wurtzite AlN co-doped with Li (12.5% of cation sites) and Si (25% of cation sites), stress-free, one quasi-random Al30Si12Li6N48 cell by r2SCAN → vL along c at constant D 10.90 km s⁻¹
wurtzite AlN with Zn on 8.33% of the cation sites and Zr on 8.33% of the cation sites, (0001) film at -2% biaxial strain, one quasi-random Al40Zn4Zr4N48 cell by r2SCAN (remark: not checked against measurements) → vL along c at constant D 10.05 km s⁻¹
wurtzite Al0.75Sc0.25N with In on 16.7% of the cation sites, stress-free, one quasi-random Al28Sc12In8N48 cell by HSE06 → vL along c at constant D 8.24 km s⁻¹
wurtzite AlN with Ca on 8.33% of the cation sites and Zr on 8.33% of the cation sites, (0001) film at 0% biaxial strain, one quasi-random Al40Ca4Zr4N48 cell by r2SCAN (remark: not checked against measurements) → vL along c at constant D 9.52 km s⁻¹